Formula & Space group & Functional & Remark & Magnetic moment per atom [Bohr magnetons per atom] \\
\hline
Na$_4$BaAs$_2$Se & I4/mcm & r2SCAN+rVV10 & - & 0.00 \\
Sc$_2$ReIn & Fm$\bar{3}$m & r2SCAN+rVV10 & - & 0.00 \\
ThTaN$_3$ & R$\bar{3}$c & r²SCAN & - & 0.00 \\
BiZnF$_6$ & P4/m & r2SCAN+rVV10 & - & 0.00 \\
3R-AgScO$_2$ & - & HSE06+D3 & - & 0.00 \\
NiBi$_2$Se & R$\bar{3}$m & r²SCAN & - & 0.00 \\
CaZnGe & P-6m2 & r²SCAN & - & 0.00 \\
Ag$_3$AuI$_4$ & P$\bar{4}$3m & r2SCAN+rVV10 & - & 0.00 \\
SrY4As4 & I4/mmm & r²SCAN & - & 0.06 \\
RbCuPdSe$_5$ & P2$_1$/m & r²SCAN & - & 0.00 \\
RhIn2 & P4/mmm & r²SCAN & - & 0.00 \\
BiPdNbO$_5$ & Pm & r2SCAN+rVV10 & - & 0.00 \\
BaAuIn$_3$ & I4mm & r2SCAN+rVV10 & - & 0.00 \\
Rb2ZnGeSe4 & P21 & r2SCAN+rVV10 & - & 0.00 \\
Cs$_3$As$_2$Cl$_9$ & P$\bar{3}$m1 & r2SCAN+rVV10 & - & 0.00 \\
Li$_9$Zn$_2$P$_2$F$_7$ & Pm & r²SCAN & - & 0.00 \\
K$_5$Li$_5$Sb$_2$ & R$\bar{3}$m & r²SCAN & - & 0.00 \\
Nb6MoGe3B8 & P3m1 & r²SCAN & - & 0.00 \\
HoIn$_3$ & Pm$\bar{3}$m & r²SCAN & 4f moments left out & 0.00 \\
Y2Cu2SnSi & P3m1 & r²SCAN & - & 0.00 \\
CdSb$_2$Br$_2$ & R$\bar{3}$m & rev-vdW-DF2 & - & 0.00 \\
TlSe & Fm-3m & r²SCAN & - & 0.00 \\
K$_2$WO$_4$ (potassium wolframate) & C2/m & r²SCAN & - & 0.00 \\
LaLuN2 & R-3m & r2SCAN+rVV10 & - & 0.00 \\